Calculated properties

La substituting for Hf at the (011) twin boundary in monoclinic HfO2, substituting for Hf 1.6 Å from the boundary plane, charge -1, one solute atom per 1.13 nm² by r2SCAN meta-GGA (remark: not checked against measurements; no finite-size charge correction; the two grains differ in potential) → segregation energy from a substitutional site in bulk HfO2 (negative if bound) -1.38 eV